DFT results

Crystal & Symmetry & Case & Theory & Remark & Result \\
\hline
LiFeCl6 & P-1, no. 2 & in the LiRuCl6 lattice & DFT-PBEsol & - & computed band gap 0.2 eV \\
Ti3TaC2As2 & P3m1, no. 156 & - & PET-OMat-S (machine-learned potential) & - & shear modulus (Hill average) 110.8 GPa; Young's modulus (Hill average) 275.1 GPa; elastic constant C11 292.1 GPa; elastic constant C12 101.0 GPa; elastic constant C13 130.1 GPa; elastic constant C33 287.0 GPa \\
CoBiS & Pmn21, no. 31 & - & DFT-r2SCAN & - & energy of formation -0.2 eV per atom \\
CsRbKSb & F-43m, no. 216 & - & TASK & - & mean electron mass 0.42 electron masses \\
TaPt & P4/nmm, no. 129 & - & DFT-HSE06 & - & energy of formation -0.8 eV per atom \\
Ti3Nb3Au2 & R32 & - & DFT-PBEsol & - & density of states within about 0.2 eV of the Fermi level 0.659 states/eV per atom; shear modulus (Hill average) 85.60 GPa; Young's modulus (Hill average) 221.7 GPa; elastic constant C11 291.2 GPa; elastic constant C12 117.9 GPa; elastic constant C13 133.6 GPa \\
GaAl2P2N & Imm2, no. 44 & - & PET-OMat-S (machine-learned potential) & - & volume 17 Å³ per atom \\
YPt2Al & R-3m & - & DFT-r2SCAN & - & energy of formation -1.2 eV per atom \\
WNbFe & Imma & - & DFT (LDA) & doubtful: it includes the strain energy of another functional's geometry & energy of formation 0.3 eV per atom \\
ordered Al0.5Ga0.5P0.5As0.25Sb0.25 & Pmm2, no. 25 & - & DFT-PBEsol & - & volume 23 Å³ per atom \\
As2Te5 & Fdd2, no. 43 & - & SCAN+rVV10 & - & hole mass (harmonic mean over directions) 0.439 m_e \\
Nb3CuAu2Zn6 & Cmmm, no. 65 & -3.6% [010] uniaxial strain & vdW-DF-cx & doubtful & energy relative to the unstrained cell 5.668 meV/atom \\
KNaAsH & P3m1, no. 156 & in the KNaPH lattice & DFT-HSE06 & - & computed smallest direct gap 2.001 eV \\
LuOsSi3 & I4mm, no. 107 & in the LaOsSi3 lattice & DFT-r2SCAN & - & mean distance to the nearest neighbour 2.508 Å; mean distance from the Lu site to its 17 nearest neighbours 3.290 Å \\
Ag3SO4F & P-43m, no. 215 & [110] axis strained by -3%, remaining dimensions unchanged & DD-RSH-CAM & - & computed smallest direct gap 6.002 eV \\
ordered RuTa0.5Nb0.5N2 & P3m1, no. 156 & - & rSCAN & - & density of states within about 0.2 eV of the Fermi level 0.447 states/eV per atom \\